Computed values

Task: estimate the r2SCAN meta-GGA result for YSc2Ir (No. 62).
Answer: resistivity–mean free path product along the worst axis 32.3 ×10⁻¹⁶ Ω m² and transport spin polarization Pt -18 %

Task: estimate the r2SCAN meta-GGA result for La3Ga2 (No. 127).
Answer: resistivity–mean free path product along the worst axis 31.5 ×10⁻¹⁶ Ω m²

Task: estimate the r2SCAN meta-GGA result for NbVPt6 (No. 123).
Answer: resistivity–mean free path product along the worst axis 25.2 ×10⁻¹⁶ Ω m² and transport spin polarization Pt 35 %

Q: What does r2SCAN meta-GGA give for LaHg2 (P6/mmm)?
A: The resistivity–mean free path product along the worst axis is 18.7 ×10⁻¹⁶ Ω m² and the transport spin polarization Pt is 11 %.

Q: What does r2SCAN meta-GGA give for Y3WC3 (No. 63)?
A: The resistivity–mean free path product along the worst axis is 80.5 ×10⁻¹⁶ Ω m² and the transport spin polarization Pt is 23 %.

Q: What does r2SCAN meta-GGA give for MnFe5Al4 (No. 25)?
A: The resistivity–mean free path product along the worst axis is 45.4 ×10⁻¹⁶ Ω m².

Task: estimate the r2SCAN meta-GGA result for CaSnGe (No. 63).
Answer: resistivity–mean free path product along the worst axis 27.9 ×10⁻¹⁶ Ω m²

Q: What does r2SCAN meta-GGA give for TiVCo2 (No. 123)?
A: The resistivity–mean free path product along the worst axis is 12.5 ×10⁻¹⁶ Ω m² and the transport spin polarization Pt is 40 %.

Task: estimate the r²SCAN+rVV10 result for La2YSnN (P4/mmm).
Answer: resistivity–mean free path product along the worst axis 15.2 ×10⁻¹⁶ Ω m²

Q: What does r²SCAN+rVV10 give for ordered Sr1.5Ca0.5Sb (No. 71)?
A: The resistivity–mean free path product along the worst axis is 992 ×10⁻¹⁶ Ω m².

Q: What does r2SCAN meta-GGA give for Y5Pd2Ga (No. 140)?
A: The resistivity–mean free path product along the worst axis is 27.3 ×10⁻¹⁶ Ω m² and the transport spin polarization Pt is -5 %.

Q: What does r2SCAN meta-GGA give for AgInSe2 (silver indium diselenide) (No. 166)?
A: The resistivity–mean free path product along the worst axis is 122 ×10⁻¹⁶ Ω m².

Task: estimate the r2SCAN meta-GGA result for Zr4Pt2In5 (No. 10).
Answer: resistivity–mean free path product along the worst axis 39.3 ×10⁻¹⁶ Ω m²

Task: estimate the r2SCAN meta-GGA result for Ca2Ir4GaGe3 (No. 115).
Answer: resistivity–mean free path product along the worst axis 31.6 ×10⁻¹⁶ Ω m²

Q: What does r2SCAN meta-GGA give for ordered Sr0.5Ca0.5Ni (No. 38)?
A: The resistivity–mean free path product along the worst axis is 41.1 ×10⁻¹⁶ Ω m².

Q: What does r2SCAN meta-GGA give for Sr3Rh7Si2 (R-3m)?
A: The resistivity–mean free path product along the worst axis is 22.1 ×10⁻¹⁶ Ω m².

Task: estimate the r2SCAN meta-GGA result for IrPdZnSn (No. 119).
Answer: resistivity–mean free path product along the worst axis 17.8 ×10⁻¹⁶ Ω m²

Task: estimate the r2SCAN meta-GGA result for Y2RuIrGa4 (No. 38).
Answer: resistivity–mean free path product along the worst axis 16.2 ×10⁻¹⁶ Ω m²

Q: What does r2SCAN meta-GGA give for NpSiH (No. 63)?
A: The resistivity–mean free path product along the worst axis is 52.5 ×10⁻¹⁶ Ω m² and the transport spin polarization Pt is 17 %.

Task: estimate the r2SCAN meta-GGA result for Pd2CuAl (No. 123).
Answer: resistivity–mean free path product along the worst axis 20.2 ×10⁻¹⁶ Ω m²

Q: What does r2SCAN meta-GGA give for HfZrAu (P4/mmm)?
A: The resistivity–mean free path product along the worst axis is 28.5 ×10⁻¹⁶ Ω m².

Task: estimate the r2SCAN meta-GGA result for TaFe4 (No. 87).
Answer: resistivity–mean free path product along the worst axis 10.7 ×10⁻¹⁶ Ω m² and transport spin polarization Pt 0.0 %

Task: estimate the r2SCAN meta-GGA result for Np2MnIr3 (No. 166).
Answer: resistivity–mean free path product along the worst axis 14.5 ×10⁻¹⁶ Ω m² and transport spin polarization Pt -29 %

Task: estimate the r2SCAN meta-GGA result for Mn2AuC (No. 166).
Answer: resistivity–mean free path product along the worst axis 84.0 ×10⁻¹⁶ Ω m²

Task: estimate the r2SCAN meta-GGA result for Mg2Pd3Cu2 (No. 12).
Answer: resistivity–mean free path product along the worst axis 10.9 ×10⁻¹⁶ Ω m²

Q: What does r2SCAN meta-GGA give for ordered ScIn0.75Ga0.25 (No. 123)?
A: The resistivity–mean free path product along the worst axis is 23.7 ×10⁻¹⁶ Ω m².

Task: estimate the r2SCAN meta-GGA result for MnFeZn6 (No. 123).
Answer: resistivity–mean free path product along the worst axis 11.3 ×10⁻¹⁶ Ω m² and transport spin polarization Pt 74 %

Q: What does r2SCAN meta-GGA give for Sc6Ge2Te3Se (No. 12)?
A: The resistivity–mean free path product along the worst axis is 35.7 ×10⁻¹⁶ Ω m².

Task: estimate the r2SCAN meta-GGA result for VNiRhIr (No. 47).
Answer: resistivity–mean free path product along the worst axis 12.9 ×10⁻¹⁶ Ω m² and transport spin polarization Pt -37 %

Q: What does r2SCAN meta-GGA give for ScHf4N4 (I4/m)?
A: The resistivity–mean free path product along the worst axis is 17.6 ×10⁻¹⁶ Ω m².

Task: estimate the r2SCAN meta-GGA result for V3Cr2B6 (No. 65).
Answer: resistivity–mean free path product along the worst axis 14.4 ×10⁻¹⁶ Ω m²

Task: estimate the r2SCAN meta-GGA result for LaIn2Ga2 (I4/mmm).
Answer: resistivity–mean free path product along the worst axis 17.7 ×10⁻¹⁶ Ω m²